Calculated properties

We ran rev-vdW-DF2 on CO/Ir(100) and found that its shortest adsorbate-to-substrate C–Ir bond distance is 1.86 Å and its C-O bond length of the adsorbed species is 1.16 Å.
We ran rev-vdW-DF2 on Al(CH3)3 adsorbed on Al/Ir-terminated IrAl(110) precovered with 7.8 Cl per nm² (1.02 nm² cell) (remark: the layer rearranges into a higher form than its reference, and a lower one may exist; it may split as it lands) and found that its shortest adsorbate-to-substrate C–Ir bond distance is 2.17 Å and its largest Al-C bond length inside the adsorbate is 2.41 Å.